{"compound": "isolated system of one neutral silver atom and one neutral bismuth atom", "system": "lowest-energy electronic solution found, vs. two non-interacting atoms", "method": "scalar-relativistic PBE0", "remark": "not checked against measurements", "interaction energy (0.9 Å apart) [eV]": 524.6, "interaction energy (1 Å apart) [eV]": 334.5, "interaction energy (1.1 Å apart) [eV]": 217.7}
{"compound": "isolated system of one neutral krypton atom and one neutral ruthenium atom", "system": "lowest-energy electronic solution found, vs. two non-interacting atoms", "method": "scalar-relativistic LDA", "remark": "not checked against measurements; the basis may hold a barely bound electron too tightly", "interaction energy (0.35 Å apart) [eV]": 6503.2}
{"compound": "isolated system of one neutral carbon atom and one neutral indium atom", "system": "lowest-energy electronic solution found, vs. two non-interacting atoms", "method": "scalar-relativistic r²SCAN", "remark": "not checked against measurements", "interaction energy (0.15 Å apart) [eV]": 9678.6, "interaction energy (0.2 Å apart) [eV]": 5677.4, "interaction energy (0.25 Å apart) [eV]": 3554.0, "interaction energy (0.3 Å apart) [eV]": 2328.1, "interaction energy (0.35 Å apart) [eV]": 1596.6, "interaction energy (0.4 Å apart) [eV]": 1142.4}
{"compound": "isolated system of one neutral titanium atom and one neutral lanthanum atom", "system": "lowest-energy electronic solution found, vs. two non-interacting atoms", "method": "scalar-relativistic MP2", "remark": "not checked against measurements", "interaction energy (0.9 Å apart) [eV]": 252.0, "interaction energy (1 Å apart) [eV]": 160.5, "interaction energy (1.1 Å apart) [eV]": 103.3, "interaction energy (1.2 Å apart) [eV]": 67.66, "interaction energy (1.3 Å apart) [eV]": 43.89, "interaction energy (1.4 Å apart) [eV]": 27.37}
{"compound": "isolated system of one neutral tungsten atom and one neutral rhenium atom", "system": "lowest-energy electronic solution found, vs. two non-interacting atoms", "method": "scalar-relativistic ωB97M-V", "remark": "not checked against measurements", "interaction energy (0.45 Å apart) [eV]": 7328.6, "interaction energy (0.5 Å apart) [eV]": 5149.4, "interaction energy (0.6 Å apart) [eV]": 2598.8, "interaction energy (0.7 Å apart) [eV]": 1402.5, "interaction energy (0.8 Å apart) [eV]": 791.6, "interaction energy (0.9 Å apart) [eV]": 458.0}
{"compound": "an isolated pair of neutral Ni and Pb atoms", "system": "lowest electronic state found, relative to the separate atoms", "method": "scalar-relativistic r²SCAN", "remark": "not checked against measurements", "interaction energy (0.8 Å apart) [eV]": 491.8, "interaction energy (0.9 Å apart) [eV]": 303.6}
{"compound": "isolated system of one neutral molybdenum atom and one neutral silver atom", "system": "lowest-energy electronic solution found, vs. two non-interacting atoms", "method": "scalar-relativistic CCSD(T)", "remark": "not checked against measurements", "interaction energy (1 Å apart) [eV]": 206.0, "interaction energy (1.1 Å apart) [eV]": 130.3, "interaction energy (1.2 Å apart) [eV]": 84.07, "interaction energy (1.3 Å apart) [eV]": 54.99, "interaction energy (1.4 Å apart) [eV]": 36.50, "interaction energy (1.5 Å apart) [eV]": 24.13}
{"compound": "an isolated pair of neutral H and Ba atoms", "system": "lowest electronic state found, relative to the separate atoms", "method": "scalar-relativistic LDA", "remark": "not checked against measurements", "interaction energy (1.2 Å apart) [eV]": 5.946, "interaction energy (1.3 Å apart) [eV]": 3.394, "interaction energy (1.4 Å apart) [eV]": 1.588, "interaction energy (1.5 Å apart) [eV]": 0.292, "interaction energy (1.6 Å apart) [eV]": -0.639, "interaction energy (1.8 Å apart) [eV]": -1.766}
{"compound": "an isolated pair of neutral P and Sn atoms", "system": "lowest electronic state found, relative to the separate atoms", "method": "scalar-relativistic LDA", "remark": "not checked against measurements", "interaction energy (1.2 Å apart) [eV]": 48.58, "interaction energy (1.3 Å apart) [eV]": 31.48, "interaction energy (1.4 Å apart) [eV]": 19.70, "interaction energy (1.5 Å apart) [eV]": 11.49, "interaction energy (1.6 Å apart) [eV]": 5.806, "interaction energy (1.8 Å apart) [eV]": -0.592}
{"compound": "isolated system of one neutral hydrogen atom and one neutral neon atom", "system": "lowest-energy electronic solution found, vs. two non-interacting atoms", "method": "scalar-relativistic ωB97M-V", "remark": "not checked against measurements", "interaction energy (0.6 Å apart) [eV]": 13.96, "interaction energy (0.7 Å apart) [eV]": 8.712, "interaction energy (0.8 Å apart) [eV]": 6.045, "interaction energy (0.9 Å apart) [eV]": 4.479, "interaction energy (1 Å apart) [eV]": 3.404, "interaction energy (1.1 Å apart) [eV]": 2.592}
{"compound": "isolated system of one neutral phosphorus atom and one neutral antimony atom", "system": "lowest-energy electronic solution found, vs. two non-interacting atoms", "method": "scalar-relativistic ωB97M-V", "remark": "not checked against measurements", "interaction energy (0.25 Å apart) [eV]": 8125.6, "interaction energy (0.3 Å apart) [eV]": 5423.8, "interaction energy (0.35 Å apart) [eV]": 3745.9, "interaction energy (0.45 Å apart) [eV]": 1905.5, "interaction energy (0.5 Å apart) [eV]": 1417.0, "interaction energy (0.6 Å apart) [eV]": 839.0}
{"compound": "an isolated pair of neutral Ga and Au atoms", "system": "lowest electronic state found, relative to the separate atoms", "method": "scalar-relativistic ωB97M-V", "remark": "not checked against measurements", "interaction energy (0.35 Å apart) [eV]": 8479.1, "interaction energy (0.4 Å apart) [eV]": 5800.3, "interaction energy (0.45 Å apart) [eV]": 4096.4, "interaction energy (0.5 Å apart) [eV]": 2940.3, "interaction energy (0.6 Å apart) [eV]": 1542.0, "interaction energy (0.7 Å apart) [eV]": 856.6}
{"compound": "isolated system of one neutral helium atom and one neutral rhodium atom", "system": "lowest-energy electronic solution found, vs. two non-interacting atoms", "method": "scalar-relativistic CCSD(T)", "remark": "not checked against measurements; less sure, as one determinant describes the pair poorly", "interaction energy (1.3 Å apart) [eV]": 2.969}
{"compound": "isolated system of one neutral xenon atom and one neutral lanthanum atom", "system": "lowest-energy electronic solution found, vs. two non-interacting atoms", "method": "scalar-relativistic PBE0", "remark": "not checked against measurements", "interaction energy (1.4 Å apart) [eV]": 90.28, "interaction energy (1.5 Å apart) [eV]": 65.74, "interaction energy (1.6 Å apart) [eV]": 47.41, "interaction energy (1.8 Å apart) [eV]": 24.40, "interaction energy (2 Å apart) [eV]": 12.54, "interaction energy (2.2 Å apart) [eV]": 6.463}
{"compound": "an isolated pair of neutral Na and Ag atoms", "system": "lowest electronic state found, relative to the separate atoms", "method": "scalar-relativistic LDA", "remark": "not checked against measurements", "interaction energy (1.8 Å apart) [eV]": 0.925, "interaction energy (2 Å apart) [eV]": -0.804, "interaction energy (2.2 Å apart) [eV]": -1.592}
{"compound": "isolated system of one neutral phosphorus atom and one neutral rubidium atom", "system": "lowest-energy electronic solution found, vs. two non-interacting atoms", "method": "scalar-relativistic LDA", "remark": "not checked against measurements", "interaction energy (0.2 Å apart) [eV]": 10340.8, "interaction energy (0.25 Å apart) [eV]": 6365.5, "interaction energy (0.3 Å apart) [eV]": 4139.5, "interaction energy (0.35 Å apart) [eV]": 2838.6, "interaction energy (0.4 Å apart) [eV]": 2039.1, "interaction energy (0.45 Å apart) [eV]": 1510.1}